DFT results

compound	space group	case	functional	remark	result
AgSc(SO<sub>4</sub>)<sub>2</sub>	C2/m, no. 12	CB electrons	r2SCAN + SOC	-	Seebeck coefficient at 900 K and a carrier concentration of 1e+18 cm⁻³ -792 μV/K; Seebeck coefficient at 900 K and a carrier concentration of 1e+19 cm⁻³ -594 μV/K; Seebeck coefficient at 900 K and a carrier concentration of 1e+20 cm⁻³ -395 μV/K; Seebeck coefficient at 900 K and a carrier concentration of 1e+21 cm⁻³ -199 μV/K
KPd<sub>2</sub>O<sub>3</sub>	R-3m, no. 166	holes in the valence band	HSE06 + SOC	-	Seebeck coefficient at 600 K and a carrier concentration of 1e+18 cm⁻³ 670 μV/K; Seebeck coefficient at 600 K and a carrier concentration of 1e+19 cm⁻³ 471 μV/K; Seebeck coefficient at 600 K and a carrier concentration of 1e+20 cm⁻³ 276 μV/K; Seebeck coefficient at 600 K and a carrier concentration of 1e+21 cm⁻³ 114 μV/K
LaBi<sub>2</sub>O<sub>4</sub>I	P4/mmm, no. 123	T/K = 300	DFT-r2SCAN	-	lattice contribution to the thermal conductivity parallel to a 6.7 W/mK; κ<sub>L</sub>,b 6.7 W/mK; κ<sub>ph</sub> ∥ c 1.2 W/mK
MnCu<sub>3</sub>	Pm-3m, no. 221	-	DFT-r2SCAN	-	average linear coefficient of thermal expansion (CTE) at 100 K 10.7 10⁻⁶/K; average linear coefficient of thermal expansion (CTE) at 200 K 14.8 10⁻⁶/K; average linear coefficient of thermal expansion (CTE) at 300 K 15.8 10⁻⁶/K; average linear coefficient of thermal expansion (CTE) at 400 K 16.2 10⁻⁶/K; average linear coefficient of thermal expansion (CTE) at 500 K 16.4 10⁻⁶/K; average linear coefficient of thermal expansion (CTE) at 700 K 16.5 10⁻⁶/K
MgSiAsP	Cc, no. 9	-	DFT-r2SCAN	-	position of the strongest infrared absorption band 470 cm^-1; intensity of the strongest infrared line 344 km/mol; total integrated IR intensity 1627 km/mol; maximum polar-mode LO frequency ω<sub>LO</sub> 498 cm^-1
Cs<sub>2</sub>Cd(SeO<sub>3</sub>)<sub>2</sub>	R-3m, no. 166	CB electrons	HSE06 + SOC	-	Seebeck coefficient at 900 K and a carrier concentration of 1e+18 cm⁻³ -612 μV/K; Seebeck coefficient at 900 K and a carrier concentration of 1e+19 cm⁻³ -414 μV/K; Seebeck coefficient at 900 K and a carrier concentration of 1e+20 cm⁻³ -223 μV/K; Seebeck coefficient at 900 K and a carrier concentration of 1e+21 cm⁻³ -72 μV/K
LiScF4	I41/a	-	DFT-r2SCAN	-	V/N 10.3 Å^3/atom
Ba<sub>2</sub>Sr<sub>2</sub>Bi<sub>2</sub>S	I4/mmm, no. 139	-	r2SCAN+rVV10	without LO-TO splitting	maximum zone-center phonon frequency (no LO-TO splitting) 327 cm^-1
Li2ZnGeS4	Pc	electrons	HSE06 + SOC	-	Seebeck coefficient at 600 K and a carrier concentration of 1e+18 cm⁻³ -704 μV/K; Seebeck coefficient at 600 K and a carrier concentration of 1e+19 cm⁻³ -506 μV/K; Seebeck coefficient at 600 K and a carrier concentration of 1e+20 cm⁻³ -308 μV/K; Seebeck coefficient at 600 K and a carrier concentration of 1e+21 cm⁻³ -118 μV/K
Sr3LaP3	P213	holes	r2SCAN + SOC	-	Seebeck coefficient at 900 K and a carrier concentration of 1e+18 cm⁻³ 637 μV/K; Seebeck coefficient at 900 K and a carrier concentration of 1e+19 cm⁻³ 440 μV/K; Seebeck coefficient at 900 K and a carrier concentration of 1e+20 cm⁻³ 247 μV/K; Seebeck coefficient at 900 K and a carrier concentration of 1e+21 cm⁻³ 80 μV/K
CuAlTeS	Cc, no. 9	holes in the valence band	HSE06 + SOC	-	Seebeck coefficient at 600 K and a carrier concentration of 1e+18 cm⁻³ 592 μV/K; Seebeck coefficient at 600 K and a carrier concentration of 1e+19 cm⁻³ 398 μV/K; Seebeck coefficient at 600 K and a carrier concentration of 1e+20 cm⁻³ 232 μV/K; Seebeck coefficient at 600 K and a carrier concentration of 1e+21 cm⁻³ 131 μV/K
Re3P4	C2/m	-	DFT-r2SCAN	-	Re RMS displacement per axis at 298 K 0.047 Å; P RMS displacement per axis at 298 K 0.059 Å
TiV3O8	Cc	-	r2SCAN+U and HSE06	-	k²_max (thickness-shear mode) 0.7 %; highest transverse thin-film piezoelectric coefficient e<sub>31</sub>,f 0.51 C/m2; largest piezoelectric energy harvesting (PEH) figure of merit 1.5 GPa
ErCu3O2(SeO3)2Cl francisite	-	at 300 K	DFT-r2SCAN	-	median mean free path of heat carriers 2.5 nm; median speed of heat-carrying phonons 1.8 km s⁻¹; κ-weighted median phonon relaxation time 1.6 ps
wurtzite CdO	-	-	DFT-r2SCAN	-	average on-site force constant of Cd 144 N/m; average on-site force constant of O 149 N/m
BaMgS2	Pmmn	electrons	HSE06 + SOC	-	Seebeck coefficient at 300 K and a carrier concentration of 1e+18 cm⁻³ -407 μV/K; Seebeck coefficient at 300 K and a carrier concentration of 1e+19 cm⁻³ -216 μV/K; Seebeck coefficient at 300 K and a carrier concentration of 1e+20 cm⁻³ -69 μV/K
Rh(SO<sub>4</sub>)F	P-1, no. 2	holes in the valence band	r2SCAN + SOC	The undoped crystal's own electrons and holes change the coefficient by 10 μV/K or more up to 10¹⁸ per cm³ at 900 K, and the second set's often at heavier doping and lower temperature too. Those values hang on the gap, and on giving electrons and holes the same relaxation time. r2SCAN usually makes a gap too narrow. HSE06 gives these bands a gap of 3.23 eV	Seebeck coefficient at 600 K and a carrier concentration of 1e+18 cm⁻³ 818 μV/K; Seebeck coefficient at 600 K and a carrier concentration of 1e+19 cm⁻³ 619 μV/K; Seebeck coefficient at 600 K and a carrier concentration of 1e+20 cm⁻³ 421 μV/K; Seebeck coefficient at 600 K and a carrier concentration of 1e+21 cm⁻³ 224 μV/K
Co<sub>3</sub>NiSi<sub>8</sub>	Pm-3m, no. 221	T/K = 300	DFT-r2SCAN	-	3rd-order/2nd-order force ratio in percent for thermal displacements with classical statistics 15; four-phonon scattering as a percentage of all scattering of heat-carrying phonons 4; coherences' conductivity κ<sub>C</sub> as a percentage of total lattice thermal conductivity 2
C40 CrSi<sub>2</sub>	-	-	DFT-r2SCAN	signs depend on the cell's orientation	r<sub>41</sub>^ion 0.29 pm/V
CsNi<sub>2</sub>F<sub>6</sub>	Fd-3m, no. 227	-	r2SCAN+U	-	centroid of the phonon DOS 247 cm^-1; Debye temperature from the first moment of the phonon density of states 474 K; widest phononic band gap 0 cm^-1; ZPE 46.0 meV atom⁻¹; specific heat at constant volume at 298 K 0.534 J/(g K)
Mg<sub>2</sub>Ta<sub>2</sub>O<sub>7</sub>	P-1, no. 2	T/K = 300	DFT-r2SCAN	-	50% thermal conductivity accumulation frequency at 100 nm grain size 78 cm^-1; 90% thermal conductivity accumulation frequency at 100 nm grain size 355 cm^-1
Ba<sub>2</sub>YInTe<sub>5</sub>	Cmc2<sub>1</sub>, no. 36	-	HSE06 + SOC	-	intrinsic carrier concentration at 600 K 4.3e+14 cm⁻³; intrinsic carrier concentration at 900 K 3.8e+16 cm⁻³
CsCl-type LaTl	-	-	DFT-r2SCAN	-	plasma frequency 3.5 eV; Fermi-surface rms of the electron group velocity 0.46 ×10⁶ m/s; ω<sub>log</sub> 5.5 meV; ħω̄_2 7.7 meV; product λ⟨ω²⟩ of electron-phonon coupling strength and mean-square phonon energy 24 meV²; λ-weighted median phonon energy 6.0 meV
ZrTiSbP	P6<sub>3</sub>mc, no. 186	-	DFT-r2SCAN	-	resistivity ρ<sub>a</sub> at T = 300 K 33 uOhm cm; ρ (I ∥ c) at 300 K 34 uOhm cm
InTe	P-6m2, no. 187	-	r2SCAN+rVV10 and r2SCAN	-	effective longitudinal optical phonon frequency 20 meV
β-K2SO4-type Cs<sub>2</sub>SeO<sub>4</sub>	-	-	DFT-r2SCAN	-	Cs RMS displacement per axis at 298 K 0.149 Å; Se RMS displacement per axis at 298 K 0.122 Å; O RMS displacement per axis at 298 K 0.178 Å
LiGeTaO<sub>5</sub>	P2<sub>1</sub>/c, no. 14	-	DFT-r2SCAN	-	high-frequency dielectric constant 3.65; ionic dielectric constant 14.3; refraction index 1.91; birefringence 0.108; electronic zero-frequency reflectivity R(0) 0.098; electronic part of the polarisability (α<sub>el</sub>) 11.2 Å³ per formula unit
Ag4MnGe2S7	Cc	-	DFT-r2SCAN	-	upper limit of the phonon spectrum 424 cm^-1; highest zone-center longitudinal optical phonon frequency 422 cm^-1; centroid of the phonon DOS 183 cm^-1; Debye temperature from the first moment of the phonon density of states 352 K; widest phononic band gap 19 cm^-1; ZPE 34.1 meV atom⁻¹
paramelaconite (Cu<sub>4</sub>O<sub>3</sub>)	-	-	DFT-r2SCAN	-	percentage lattice strain Δa/a at 1% volume dilatation 0.49; percentage lattice strain Δc/c at 1% volume dilatation 0.02
spinel CuCr<sub>2</sub>Te<sub>4</sub>	-	-	DFT-PBEsol	-	current-weighted MFP at 300 K 16 nm; net majority-spin polarisation of the electric current -69 %
Heusler DyCu2In	-	-	DFT-r2SCAN	-	total e–ph coupling constant 0.34; relative contribution of the three lowest phonon branches to λ 50 %; superconducting transition temperature neglecting 4f magnetic moments 0.00 K; anisotropic-gap critical temperature with the 4f electrons treated as non-magnetic 0.00 K; Sommerfeld constant γ including the electron-phonon factor (1 + λ) 4.3 mJ/(K² mol of formula units); density of states at the Fermi level for both spins 0.34 per eV per atom
chalcopyrite BeSnAs2	I-42d	-	DFT-r2SCAN	signs depend on the cell's orientation	piezoelectric coefficient e14 -0.07 C/m2; piezoelectric coefficient e36 -0.07 C/m2